Calculated properties

HSE gives hafnium-site cobalt (Co_Hf) in monoclinic hafnium dioxide [P2_1/c, No. 14] (μ_tot(q = +2) = 3 μB, μ_tot(q = +1) = 2 μB, q = +1 in a metastable atomic configuration) (remark: the same atoms are lower as another defect; the spin is unsure; from an extrapolated curve; such values missed their lab check) a structural relaxation energy of the q = +2 state from the atomic positions of the q = +1 state of 0.93 eV and a Huang–Rhys factor S for relaxation in charge state +2 from the geometry of charge state +1 of 31.

HSE predicts that the carbon interstitial (C_i) in quartz (silicon dioxide) [P3_221, No. 154] (total magnetic moment 1 μB for q = -1 and 0 μB for q = -2) (remark: such values missed their lab check) has a structural relaxation energy of the q = -1 state from the atomic positions of the q = -2 state of 1.36 eV, a Huang–Rhys factor S for relaxation in charge state -1 from the geometry of charge state -2 of 25, an effective mode energy in charge state -1, one-dimensional -1/-2 configuration coordinate of 47 meV, a structural relaxation energy of the q = -2 state from the atomic positions of the q = -1 state of 1.39 eV, a Huang–Rhys factor S for relaxation in charge state -2 from the geometry of charge state -1 of 23 and an effective mode energy in charge state -2, one-dimensional -1/-2 configuration coordinate of 51 meV.

HSE gives interstitial Ir in β-Si3N4 [P63/m] (net spin 2 μB at charge +1 and 1 μB at charge 0) (remark: such values missed their lab check) a structural relaxation energy of the q = +1 state from the atomic positions of the q = 0 state of 1.57 eV, a Huang–Rhys factor S for relaxation in charge state +1 from the geometry of charge state 0 of 96, an effective mode energy in charge state +1, one-dimensional +1/0 configuration coordinate of 14 meV, a structural relaxation energy of the q = 0 state from the atomic positions of the q = +1 state of 1.11 eV, a Huang–Rhys factor S for relaxation in charge state 0 from the geometry of charge state +1 of 63 and an effective mode energy in charge state 0, one-dimensional +1/0 configuration coordinate of 15 meV.

HSE predicts that the iron interstitial (Fe_i) in 4H-silicon carbide [P6_3mc, No. 186] (μ_tot(q = +2) = 0 μB, μ_tot(q = +1) = 1 μB, q = +1 in a metastable atomic configuration) (remark: a lower electronic state was found; such values missed their lab check) has a structural relaxation energy of the q = +2 state from the atomic positions of the q = +1 state of 0.42 eV, a Huang–Rhys factor S for relaxation in charge state +2 from the geometry of charge state +1 of 5.9, an effective mode energy in charge state +2, one-dimensional +2/+1 configuration coordinate of 64 meV, a structural relaxation energy of the q = +1 state from the atomic positions of the q = +2 state of 0.40 eV, a Huang–Rhys factor S for relaxation in charge state +1 from the geometry of charge state +2 of 5.8 and an effective mode energy in charge state +1, one-dimensional +2/+1 configuration coordinate of 62 meV.

r²SCAN gives the antimony-vacancy pair (Sb_Si–Va_Ge) in zinc-blende Si0.5Ge0.5 (atomically ordered alloy, net magnetization 1 μB/cell (q = 0), 0 μB/cell (q = -1)) (remark: the same atoms are lower as another defect; may be a broken-symmetry spin state; it has rearranged away from the named sites; a lower electronic state was found; from an extrapolated curve; such values missed their lab check) a structural relaxation energy of the q = 0 state from the atomic positions of the q = -1 state of 0.23 eV.

HISS predicts that the boron-vacancy pair (B_Ga–Va_Ga) in wurtzite gallium(III) nitride (μ_tot(q = +2) = 1 μB, μ_tot(q = +1) = 0 μB, q = +1 in a metastable atomic configuration) (remark: the same atoms are lower as another defect; the spin is unsure; may be a broken-symmetry spin state; such values missed their lab check) has a structural relaxation energy of the q = +2 state from the atomic positions of the q = +1 state of 0.75 eV, a Huang–Rhys factor S for relaxation in charge state +2 from the geometry of charge state +1 of 18, an effective mode energy in charge state +2, one-dimensional +2/+1 configuration coordinate of 36 meV, a structural relaxation energy of the q = +1 state from the atomic positions of the q = +2 state of 0.75 eV, a Huang–Rhys factor S for relaxation in charge state +1 from the geometry of charge state +2 of 18 and an effective mode energy in charge state +1, one-dimensional +2/+1 configuration coordinate of 37 meV.

HSE predicts that Sn on Si's site next to interstitial H in diamond cubic Si [Fd-3m] (net spin 1 μB at charge 0 and 0 μB at charge -1) (remark: one charge is never the lowest (negative U); such values missed their lab check) has a structural relaxation energy of the q = 0 state from the atomic positions of the q = -1 state of 0.10 eV, a Huang–Rhys factor S for relaxation in charge state 0 from the geometry of charge state -1 of 5.7, an effective mode energy in charge state 0, one-dimensional 0/-1 configuration coordinate of 18 meV, a structural relaxation energy of the q = -1 state from the atomic positions of the q = 0 state of 0.12 eV, a Huang–Rhys factor S for relaxation in charge state -1 from the geometry of charge state 0 of 6.0 and an effective mode energy in charge state -1, one-dimensional 0/-1 configuration coordinate of 19 meV.

HISS predicts that the fluorine interstitial (F_i) in InGaZnO4 (IGZO) [P2/m, No. 10] (cation-ordered cell, M = 1 μB at charge 0, M = 0 μB at charge -1) (remark: such values missed their lab check) has a structural relaxation energy of the q = -1 state from the atomic positions of the q = 0 state of 2.05 eV.

r²SCAN gives zirconium-site ruthenium (Ru_Zr) in monoclinic zirconium oxide [P2_1/c, No. 14] (total magnetic moment 3 μB for q = +1 and 2 μB for q = 0) (remark: such values missed their lab check) a structural relaxation energy of the q = +1 state from the atomic positions of the q = 0 state of 0.69 eV, a Huang–Rhys factor S for relaxation in charge state +1 from the geometry of charge state 0 of 13, an effective mode energy in charge state +1, one-dimensional +1/0 configuration coordinate of 44 meV, a structural relaxation energy of the q = 0 state from the atomic positions of the q = +1 state of 0.74 eV, a Huang–Rhys factor S for relaxation in charge state 0 from the geometry of charge state +1 of 14 and an effective mode energy in charge state 0, one-dimensional +1/0 configuration coordinate of 45 meV.

DD-r2SCAN predicts that a substitutional mercury atom (Hg_C) in cubic diamond (carbon) (total magnetic moment 1 μB for q = -1 and 0 μB for q = -2) (remark: such values missed their lab check) has a structural relaxation energy of the q = -1 state from the atomic positions of the q = -2 state of 0.12 eV, a Huang–Rhys factor S for relaxation in charge state -1 from the geometry of charge state -2 of 3.3, an effective mode energy in charge state -1, one-dimensional -1/-2 configuration coordinate of 37 meV, a structural relaxation energy of the q = -2 state from the atomic positions of the q = -1 state of 0.12 eV, a Huang–Rhys factor S for relaxation in charge state -2 from the geometry of charge state -1 of 3.2 and an effective mode energy in charge state -2, one-dimensional -1/-2 configuration coordinate of 37 meV.

DD-r2SCAN gives the carbon interstitial (C_i) in wurtzite aluminum nitride (μ_tot(q = -1) = 1 μB, μ_tot(q = -2) = 0 μB, q = -2 in a metastable atomic configuration) (remark: such values missed their lab check) a structural relaxation energy of the q = -1 state from the atomic positions of the q = -2 state of 1.06 eV, a Huang–Rhys factor S for relaxation in charge state -1 from the geometry of charge state -2 of 29, an effective mode energy in charge state -1, one-dimensional -1/-2 configuration coordinate of 32 meV, a structural relaxation energy of the q = -2 state from the atomic positions of the q = -1 state of 1.14 eV, a Huang–Rhys factor S for relaxation in charge state -2 from the geometry of charge state -1 of 18 and an effective mode energy in charge state -2, one-dimensional -1/-2 configuration coordinate of 58 meV.

HISS gives the carbon interstitial (C_i) in β-gallia (μ_tot(q = +3) = 1 μB, μ_tot(q = +2) = 0 μB, q = +3 in a metastable atomic configuration) (remark: one charge is never the lowest (negative U); such values missed their lab check) a structural relaxation energy of the q = +3 state from the atomic positions of the q = +2 state of 1.95 eV and a structural relaxation energy of the q = +2 state from the atomic positions of the q = +3 state of 2.70 eV.

DD-r2SCAN gives oxygen-site selenium (Se_O) in alpha-aluminium oxide [R-3c, No. 167] (net spin 1 μB at charge +3 and 0 μB at charge +2, in a metastable form at charge +3 and +2) (remark: one charge is never the lowest (negative U); such values missed their lab check) a structural relaxation energy of the q = +3 state from the atomic positions of the q = +2 state of 2.19 eV and a structural relaxation energy of the q = +2 state from the atomic positions of the q = +3 state of 2.41 eV.

DD-r2SCAN predicts that lanthanum-site manganese (Mn_La) in A-type lanthanum(III) oxide (total magnetic moment 1 μB for q = +3 and 2 μB for q = +2) (remark: the spin is unsure; may be a broken-symmetry spin state; such values missed their lab check) has a structural relaxation energy of the q = +3 state from the atomic positions of the q = +2 state of 1.08 eV, a Huang–Rhys factor S for relaxation in charge state +3 from the geometry of charge state +2 of 39, an effective mode energy in charge state +3, one-dimensional +3/+2 configuration coordinate of 23 meV, a structural relaxation energy of the q = +2 state from the atomic positions of the q = +3 state of 1.19 eV, a Huang–Rhys factor S for relaxation in charge state +2 from the geometry of charge state +3 of 40 and an effective mode energy in charge state +2, one-dimensional +3/+2 configuration coordinate of 25 meV.

HISS predicts that hafnium-site cobalt (Co_Hf) in ordered Hf0.5Zr0.5O2 [Pc, No. 7] (total magnetic moment 3 μB for q = -2 and 2 μB for q = -3) (remark: a lower electronic state was found; such values missed their lab check) has a structural relaxation energy of the q = -2 state from the atomic positions of the q = -3 state of 1.28 eV, a Huang–Rhys factor S for relaxation in charge state -2 from the geometry of charge state -3 of 41, an effective mode energy in charge state -2, one-dimensional -2/-3 configuration coordinate of 27 meV, a structural relaxation energy of the q = -3 state from the atomic positions of the q = -2 state of 1.04 eV, a Huang–Rhys factor S for relaxation in charge state -3 from the geometry of charge state -2 of 39 and an effective mode energy in charge state -3, one-dimensional -2/-3 configuration coordinate of 22 meV.

r²SCAN predicts that interstitial oxygen (O_i) in c-indium sesquioxide (total magnetic moment 1 μB for q = +1 and 0 μB for q = 0) (remark: from an extrapolated curve; such values missed their lab check) has a structural relaxation energy of the q = +1 state from the atomic positions of the q = 0 state of 0.77 eV and a Huang–Rhys factor S for relaxation in charge state +1 from the geometry of charge state 0 of 22.